Task: estimate the ωB97M-V//ωB97X-D3(BJ) result for gaseous Y(NMe2)2(OH) (name: bis(dimethylamido)(hydroxo)yttrium).
Answer: N 2p AO contribution to the ionized MO (vertical ionization) 72 %, H 1s AO contribution to the ionized MO (vertical ionization) 18 %, Y 4d AO contribution to the ionized MO (vertical ionization) 4 % and RMS radius of the orbital vacated by vertical ionization 1.7 Å

Task: estimate the ωB97M-V//ωB97X-D3(BJ) result for gaseous Mg(OH)(Me-amd) (name: (N,N'-dimethylacetamidinato)(hydroxo)magnesium).
Answer: N 2p AO contribution to the ionized MO (vertical ionization) 87 %, H 1s AO contribution to the ionized MO (vertical ionization) 10 % and RMS radius of the orbital vacated by vertical ionization 1.8 Å